Simulation summary

| formula | system | functional | remark | D(0 K) [eV] |
|---|---|---|---|---|
| the gas-phase dissociation C5F10O⁻ → (CF3)2CFC(O)CF2 + F⁻ | parent molecule: perfluoro(3-methyl-2-butanone) | ωB97M-V//ωB97X-D3(BJ) | not checked against measurements | 2.96 |
| the gas-phase dissociation WO2Cl2⁺ → WO2Cl⁺ + Cl | - | ωB97M-V//ωB97X-D3(BJ) | not checked against measurements | 2.65 |
| MgI⁺ + OH dissociation channel of isolated MgI(OH)⁺ | - | ωB97M-V//ωB97X-D3(BJ) | not checked against measurements | 2.55 |
| gas-phase dissociation Mo(NtBu)2(OH)2⁻ → Mo(NtBu)2(OH) + OH⁻ | - | ωB97M-V//ωB97X-D3(BJ) | not checked against measurements | 3.45 |
| the gas-phase dissociation Ni(CO)3(NCMe)⁺ → Ni(CO)2(NCMe)⁺ + CO | NCMe: acetonitrile | ωB97M-V//ωB97X-D3(BJ) | not checked against measurements; far from the other functionals; the double hybrid and the other functionals disagree | 0.60 |
| gas-phase dissociation SiEtF2⁻ → SiEtF⁻ + F | - | ωB97M-V//ωB97X-D3(BJ) | not checked against measurements | 6.43 |
| gas-phase dissociation IrCp(PH3)⁺ → Ir(PH3) + Cp⁺ | - | ωB97M-V//ωB97X-D3(BJ) | not checked against measurements | 5.40 |
| the gas-phase dissociation SiH2(vinyl)⁺ → SiH2⁺ + C2H3 | - | ωB97M-V//ωB97X-D3(BJ) | not checked against measurements | 5.11 |
| gas-phase dissociation ZrF4(SMe2)⁻ (in loosely held pieces) → ZrF3(SMe2)⁻ + F | - | ωB97M-V//ωB97X-D3(BJ) | not checked against measurements; a ground state's spin is unsure | 6.88 |
| gas-phase dissociation Sb(SiMe3)⁻ → Sb + SiMe3⁻ | - | ωB97M-V//ωB97X-D3(BJ) | not checked against measurements | 2.96 |
| GaHBr⁺ → GaBr⁺ + H (gas phase) | - | ωB97M-V//ωB97X-D3(BJ) | not checked against measurements | 3.17 |
| gas-phase dissociation AlMe2(hfac)⁺ → AlMe(hfac)⁺ + CH3 | hfac: hexafluoroacetylacetonato | ωB97M-V//ωB97X-D3(BJ) | not checked against measurements | 0.73 |
| gas-phase dissociation TeH(SiMe3)⁻ → TeH⁻ + SiMe3 | - | ωB97M-V//ωB97X-D3(BJ) | not checked against measurements; the ion is at best metastable | 0.70 |
| the gas-phase dissociation GaEt3⁻ → GaEt2 + C2H5⁻ | - | ωB97M-V//ωB97X-D3(BJ) | not checked against measurements; the ion is at best metastable | 3.15 |
| gas-phase dissociation of the loosely bound Ni(CO)3(N2)⁻ complex into Ni(CO)3⁻ and N2 | - | ωB97M-V//ωB97X-D3(BJ) | not checked against measurements | 0.06 |
| gas-phase dissociation TaCl(NMe2)⁻ → TaCl + NMe2⁻ | - | ωB97M-V//ωB97X-D3(BJ) | not checked against measurements; a ground state's spin is unsure | 4.42 |
| the gas-phase dissociation CHF2CF2CH2F⁻ (in loosely held pieces) → CHF2CF2CHF⁻ (as loosely held pieces) + H | parent molecule: 1,1,2,2,3-pentafluoropropane | ωB97M-V//ωB97X-D3(BJ) | not checked against measurements; the ion is at best metastable | 1.72 |
| the gas-phase dissociation MoHCl2⁻ → MoHCl + Cl⁻ | - | ωB97M-V//ωB97X-D3(BJ) | not checked against measurements | 2.81 |
| gas-phase fragmentation [Ru(NH2)]⁺ → Ru⁺ + NH2 | - | ωB97M-V//ωB97X-D3(BJ) | not checked against measurements; an atom's spin-orbit lowering may be too small | 2.40 |
| MoOCl⁻ formation by gas-phase elimination of atomic O from MoO2Cl⁻ | - | ωB97M-V//ωB97X-D3(BJ) | not checked against measurements; a ground state's spin is unsure | 7.09 |
| gas-phase dissociation GaHMeCl⁺ → GaHCl + CH3⁺ | - | ωB97M-V//ωB97X-D3(BJ) | not checked against measurements | 3.14 |
| gas-phase dissociation InH3(CO)⁺ (in loosely held pieces) → InH3 + CO⁺ | - | ωB97M-V//ωB97X-D3(BJ) | not checked against measurements | 5.08 |
| gas-phase dissociation GeH2(OMe)⁺ → GeH2⁺ (as loosely held pieces) + OCH3 | - | ωB97M-V//ωB97X-D3(BJ) | not checked against measurements | 4.00 |
| the gas-phase dissociation SiCl2(OH2)⁺ → SiCl(OH2)⁺ + Cl | - | ωB97M-V//ωB97X-D3(BJ) | not checked against measurements | 2.37 |